Calculated properties

The reaction HfCl4 → HfCl3* + Cl* at a full inhibitor layer of aniline (bound by aniline + OH* → C6H6N* + H2O; 4.3 per nm²), less one molecule per cell, on amorphous InGaZnO₄ surface bearing 6.9 OH groups per nm² (1.16 nm² cell) was studied in HSE06-D3(BJ)//r2SCAN+rVV10 (remark: not checked against measurements; one patch of a glass that a learned potential made; the slab has a lower form), where its reaction energy before product desorption, relative to the separated reactants equals -1.31 eV.
The reaction O-H* + O-Si(nPr)(OMe)2* → (O)2Si(nPr)(OMe)* + MeOH (later ligand exchange; following O-H* + Si(nPr)(OMe)3 → O-Si(nPr)(OMe)2* + MeOH; the grafted Si is bonded to one O of the surface) on amorphous SiO₂ with 4.1 OH groups per square nanometer (1.45 nm² cell) was studied in r2SCAN+rVV10 (remark: not checked against measurements; one patch of a glass that a learned potential made), where its ΔE to the non-interacting products (reaction energy) equals 0.70 eV, its pre-desorption reaction energy (to adsorbed products) equals 0.35 eV and its energy needed to release the adsorbed product into the gas phase equals 0.35 eV.
the dissociation step acacH(ad) → acac(ad) + H(ad) on the Mo(111) facet (Hacac: acetylacetone (enol), acac: acetylacetonate) was studied in optB88-vdW//rev-vdW-DF2 (remark: not checked against measurements), where its reaction energy with each species adsorbed separately equals -1.10 eV.
Within rev-vdW-DF2, the reaction C2H5* + O* → CH3CH* + OH* on Cu(111) (remark: not checked against measurements) is found to have a reaction energy with each species adsorbed separately of 0.07 eV.
Within rev-vdW-DF2//r2SCAN+rVV10, the reaction N-H* + HfI4 → N-HfI3* + HI on AlN(0001) with 75% of the surface Al atoms bearing NH₂ and 25% bearing NH₃ (1.00 nm² cell) (remark: not checked against measurements; the polar slab has an unscreened field) is found to have an energy of the separated products relative to the separated reactants of -0.82 eV.
Within optB88-vdW//r2SCAN+rVV10, the reaction Ru(chd)(CO)3 → Ru(chd)(CO)2* + CO (Ru(chd)(CO)3 = tricarbonyl(1,3-cyclohexadiene)ruthenium) on Cu2O(100) with 5.6 bridging OH per nm² (a model of copper's native oxide) (1.43 nm² cell) (remark: not checked against measurements) is found to have a reaction energy before product desorption, relative to the separated reactants of 0.05 eV, an energy of the separated products relative to the separated reactants of 0.69 eV, a ΔE_rxn (separated reactants → separated products, surface annealed) of 0.49 eV and an energy cost of desorbing the volatile by-product of 0.64 eV.
Within optB88-vdW//rev-vdW-DF2, Mo(HI)(NH)_ads → Mo(NH)_ads + HI_ads on Mo₂N(001) (β phase, Mo/N surface termination) (remark: this method puts whole depositions too far uphill; the program warned about an electronic state) is found to have a reaction energy with each species adsorbed separately of 0.21 eV.
Within RPBE//rev-vdW-DF2, the reaction cyclo[C(CC)CCHCHCHCH]* + O* → cyclo[C(CC)CCCHCHCH]* + OH* on Ru(10-15) (remark: not checked against measurements) is found to have a reaction energy with each species adsorbed separately of 0.38 eV.
Within RPBE//rev-vdW-DF2, CH₂OH* → CH₂* + OH* on Al/Ir-terminated IrAl(110) (remark: not checked against measurements) is found to have a reaction energy with each species adsorbed separately of -0.15 eV.
Within RPBE//rev-vdW-DF2, the reaction of adsorbed RuF₂ with adsorbed H to form adsorbed RuF and adsorbed HF on the Al-terminated (100) facet of RuAl (remark: this method puts whole depositions too far uphill) is found to have a reaction energy with each species adsorbed separately of 1.19 eV.
the reaction RuO(OH)* → RuO* + OH* on Ru/Si-terminated CsCl-type RuSi(110) was studied in RPBE//rev-vdW-DF2 (remark: this method puts whole depositions too far uphill), where its reaction energy with each species adsorbed separately equals -0.04 eV.
Within r2SCAN+rVV10, the etch step *GaCl + Cl2(g) → *GaCl-Cl + Cl (on 1 N) (Cl2 splitting its Cl-Cl bond; once the site has reacted with 1 Cl2) on bare GaN(10-10) (0.99 nm² cell) (remark: not checked against measurements; other bonds change too; the product is barely a minimum; the product isn't quite the equation's) is found to have a reaction energy relative to the separated reactants of -2.41 eV.
Within rev-vdW-DF2//r2SCAN+rVV10, the reaction MoCl5 → MoCl4* + Cl* at a full inhibitor layer of trichloro(propyl)silane (bound by Si(nPr)Cl3 → SiC3H7* + 3 Cl*; 1.3 per nm²), less one molecule per cell, on pristine W(110) (1.48 nm² cell) (remark: not checked against measurements; other bonds change too; the inhibitors move aside, over an unknown barrier) is found to have a reaction energy before product desorption, relative to the separated reactants of -6.75 eV.
Within RPBE//rev-vdW-DF2, the reaction Co(iPr-amd)2* → Co(iPr-amd)* + iPr-amd* on Si-terminated CoSi2(111) (iPr-amd: N,N'-diisopropylacetamidinate) (remark: this method puts whole depositions too far uphill; may be bound too weakly, as this method favours another spin) is found to have a reaction energy with each species adsorbed separately of -2.97 eV.
Within optB88-vdW//rev-vdW-DF2, the reaction Co(tmeda)* → Co* + tmeda* on Al/Co-terminated CoAl(110) (tmeda: tetramethylethylenediamine) (remark: this method puts whole depositions too far uphill; the program warned about an electronic state) is found to have a reaction energy with each species adsorbed separately of 0.84 eV.
Within rev-vdW-DF2, the dissociation of SiH₂* into SiH* and H* on the Si-terminated TiSi(210) surface (lattice parameters b < c < a) (remark: not checked against measurements) is found to have a reaction energy with each species adsorbed separately of 0.24 eV.
NH₃* + O* → NH₂* + OH* on the Si-terminated (10-11) surface of hexagonal MoSi₂ was studied in RPBE//rev-vdW-DF2 (remark: not checked against measurements), where its reaction energy with each species adsorbed separately equals -0.22 eV.
Within optB88-vdW//rev-vdW-DF2, the reaction cyclo[CCHCHCHCH]* → cyclo[CCCHCHCH]* + H* on Ni/Si-terminated NiSi(111) (remark: not checked against measurements) is found to have a reaction energy with each species adsorbed separately of -0.53 eV.
Within r2SCAN+rVV10, the reaction Hf(NMe2)4 → C8H23HfN4* + H* (by C-H scission; Hf(NMe2)4 = tetrakis(dimethylamido)hafnium) at a full inhibitor layer of ethanol (bound by EtOH → C2H5O* + ½ H2; 4.2 per nm²) on pristine Pt(111) (1.67 nm² cell) (remark: not checked against measurements; the reference layer relaxed to a lower form) is found to have a reaction energy before product desorption, relative to the separated reactants of -1.46 eV.
Within HSE06-D3(BJ)//r2SCAN+rVV10, the reaction [C2H3O2]* + Mo(NMe2)4 → NMe2* + [C2H3O2]Mo(NMe2)3 (Mo(NMe2)4 = tetrakis(dimethylamido)molybdenum) at a full inhibitor layer of acetic acid (bound by AcOH + NH2* → C2H3O2* + NH3; 4.3 per nm²), less one molecule per cell, on amorphous Si3N4 with 4.3 NH2 and 4.3 NH per nm² (1.16 nm² cell) (remark: not checked against measurements; its edge-sharing tetrahedra may be unusually reactive; one patch of a glass that a learned potential made; the slab has a lower form) is found to have a reaction energy before product desorption, relative to the separated reactants of -1.20 eV and an energy of the separated products relative to the separated reactants of -0.34 eV.
the Ti(C₂H₅)I₃* → TiI₃* + C₂H₅* step on the Al-terminated (110) facet of γ-TiAl was studied in r2SCAN+rVV10//rev-vdW-DF2 (remark: this method puts whole depositions too far uphill; the slab's lower magnetic state isn't used), where its reaction energy with each species adsorbed separately equals 0.21 eV.
Within r2SCAN+rVV10//rev-vdW-DF2, CH₃NC* dissociation to CH₂NC* + H* on the RhAl(110) surface exposing both Al and Rh (remark: not checked against measurements) is found to have a reaction energy with each species adsorbed separately of 0.58 eV.
The reaction SiH3Me → SiH2Me* + H* (opening one of the surface's Si-Ge bonds; SiH3Me = methylsilane) on (2×1)-reconstructed Si₀.₅Ge₀.₅(100) with each dimer atom capped by one H (1.22 nm² cell) was studied in ωB97M-V//r2SCAN+rVV10 (remark: not checked against measurements; one random arrangement of the alloy), where its reaction energy before product desorption, relative to the separated reactants equals -0.38 eV.
C₂H₅* dissociation to C₂H₄* + H* on the Al₃Sc(111) surface exposing both Al and Sc was studied in RPBE//rev-vdW-DF2 (remark: not checked against measurements), where its reaction energy with each species adsorbed separately equals 0.17 eV.